{"formula": "MgYIr2Ga2", "sg": "#164", "case": "-2% (0001) biaxial strain", "xc": "BLYP", "mean density of states in a window of roughly ±0.2 eV centred on EF [states/eV per atom]": 0.322}
{"formula": "VPd3Au2", "sg": "#65", "xc": "HSE06 hybrid DFT", "remark": "not the ground state", "mean density of states in a window of roughly ±0.2 eV centred on EF [states/eV per atom]": 0.275, "spin polarization ratio near the Fermi energy [%]": 18.16, "largest local magnetic moment (spin contribution) [μB]": 2.444}
{"formula": "MgPSe", "sg": "Pmn21", "xc": "vdW-DF2", "mean density of states in a window of roughly ±0.2 eV centred on EF [states/eV per atom]": 0.445}
{"formula": "Zr2Ta2Cu", "sg": "#139", "xc": "TM", "mean density of states in a window of roughly ±0.2 eV centred on EF [states/eV per atom]": 1.156}
{"formula": "ZrTe4", "sg": "#124", "case": "lattice parameters set to TiTe4 values", "xc": "r2SCAN meta-GGA", "mean density of states in a window of roughly ±0.2 eV centred on EF [states/eV per atom]": 0.257}
{"formula": "TiNb2Mn3", "sg": "#123", "case": "-1% [100] uniaxial strain", "xc": "DFT (PBEsol)", "mean density of states in a window of roughly ±0.2 eV centred on EF [states/eV per atom]": 0.733, "spin polarization ratio near the Fermi energy [%]": -9.02, "largest local magnetic moment (spin contribution) [μB]": 0.121, "strain energy per atom [meV/atom]": 1.562, "uniaxial normal stress (compression negative) [GPa]": -3.672}
{"formula": "NdTeSe2O", "sg": "#129", "xc": "PBEsol+SOC", "mean density of states in a window of roughly ±0.2 eV centred on EF [states/eV per atom]": 1.161, "largest local magnetic moment (spin contribution) [μB]": 2.786, "max. abs. orbital moment on a single atom [μB]": 2.176}
{"formula": "TiAu5", "sg": "P-62m", "xc": "DFT (PBEsol)", "remark": "doubtful: the average over energy may be far from the value at the Fermi level itself, and can even change the other way", "mean density of states in a window of roughly ±0.2 eV centred on EF [states/eV per atom]": 0.638}
{"formula": "Mg3SnS4", "sg": "#123", "case": "applied [100]–[001] shear of +1.8%", "xc": "r²SCAN+SOC", "mean density of states in a window of roughly ±0.2 eV centred on EF [states/eV per atom]": 0.018, "strain energy per atom [meV/atom]": 0.759, "shear component of the stress tensor [GPa]": 0.688}
{"formula": "kotulskite (palladium monotelluride)", "case": "+0.5% (0001) biaxial strain", "xc": "TPSS", "mean density of states in a window of roughly ±0.2 eV centred on EF [states/eV per atom]": 0.522, "average electron speed at the Fermi level [10⁵ m/s]": 5.783, "strain energy per atom [meV/atom]": 0.518, "mean in-plane stress σ∥ (positive = tensile) [GPa]": 0.820}
{"formula": "CaLaPdZn2", "sg": "#44", "case": "+2.4% (100) biaxial strain", "xc": "DFT (PBEsol)", "mean density of states in a window of roughly ±0.2 eV centred on EF [states/eV per atom]": 0.706, "strain energy per atom [meV/atom]": 7.477, "mean in-plane stress σ∥ (positive = tensile) [GPa]": 2.149}
{"formula": "ScAgCuGa", "sg": "#216", "xc": "BEEF-vdW", "mean density of states in a window of roughly ±0.2 eV centred on EF [states/eV per atom]": 0.383, "average electron speed at the Fermi level [10⁵ m/s]": 5.885}
{"formula": "Mn2RhB2", "sg": "Cmmm", "xc": "DFT-LDA", "mean density of states in a window of roughly ±0.2 eV centred on EF [states/eV per atom]": 0.931, "spin polarization ratio near the Fermi energy [%]": 6.66, "largest local magnetic moment (spin contribution) [μB]": 2.163}
{"formula": "Pb4Sb2O", "sg": "I4/mmm", "xc": "DFT (PBEsol)", "remark": "doubtful", "mean density of states in a window of roughly ±0.2 eV centred on EF [states/eV per atom]": 0.127}
{"formula": "TiPdAl", "sg": "P63/mmc", "case": "+2% biaxial strain in the (0001) plane, other dimensions held", "xc": "HSE06 hybrid DFT", "mean density of states in a window of roughly ±0.2 eV centred on EF [states/eV per atom]": 0.477}
{"formula": "CaAl2Ge2", "sg": "#164", "xc": "r2SCAN meta-GGA", "mean density of states in a window of roughly ±0.2 eV centred on EF [states/eV per atom]": 0.062}